Calculated properties

Compound, Case, Method, Remark, "Transition-state level on the energy profile, with the gas-phase reactant as zero [eV]"
I-loss step SiI3OCH(CH2N(CH3)2)(CH3)* → SiI2OCH(CH2N(CH3)2)(CH3)* + I* on the mixed Ni/Si-terminated NiSi(010) slab (axes b < a < c), -, rev-vdW-DF2, this method missed its lab check; it probably has a faster way to split, -1.62
"loss of one H atom from adsorbed CH3CH2CH2CH3 to the Rh(100) surface, leaving CH3CH2CH2CH2* and H*", -, RPBE//rev-vdW-DF2, -, 1.04
surface reaction WOCl4(ad) → WCl4(ad) + O(ad) on the Si termination of tetragonal WSi2(112) in the presence of preadsorbed Si (14.5 atoms per nm²), in-plane cell area 1.24 nm², RPBE//rev-vdW-DF2, "the barrier may be too high, as the path starts above the reactants' lowest state; the saddle has no imaginary mode on a rigid slab; the search may have missed a lower arrangement of the layer; further bonds break past the saddle", 0.33
MoF6* → MoF5* + F* on Mo(321) precovered with 7.2 CO/nm², in-plane cell area 1.11 nm², r2SCAN+rVV10//rev-vdW-DF2, "the same calculation in rev-vdW-DF2 missed its lab check on clean surfaces' barriers; the layer rearranges into a higher form than its reference, and a lower one may exist", -2.15